DFT results

A Si atom (bonded to 1 H at 1.45 Å, 1 O at 1.66 Å and 2 Si at 2.34 to 2.36 Å; bonded to the added H; 0.7 Å into the Si from the interface) at a regular Si-Si bond with added 2 H (charge 0; 1.2 Å into the amorphous SiO2 from the interface) in a stack of SiO2 film on the Si(001) substrate was studied in r2SCAN ΔSCF on HSE06 geometries (remark: atoms' shifts narrowly missed their lab check; one small model of the interface; the frozen core made Si's shifts 12% too large in test molecules), where its Si 2p core-level shift relative to the same atom in the defect-free structure equals -0.04 eV.
Within rev-vdW-DF2, cleavage of AlFI* into AlI* + F* on a D0₂₃ ZrAl3(110) slab terminated by Al (remark: this method puts whole depositions too far uphill) is found to have a reaction energy at infinite separation of the adsorbed species of 0.23 eV.
Within RPBE, diffusion of the pair of substitutional Cl and a vacancy on N sites along the (11-22) twin boundary in WC-type TaN (remark: not checked against measurements; not relaxed in its magnetic state) is found to have an energy of the defect at the boundary minus that of the same defect in bulk TaN of -4.85 eV.
Within rev-vdW-DF2, SiBr3Cl* scission to SiBr3* + Cl* on Si-terminated ZrSi2 (021) (axis convention c < a < b) (remark: not checked against measurements) is found to have a reaction energy at infinite separation of the adsorbed species of -1.74 eV.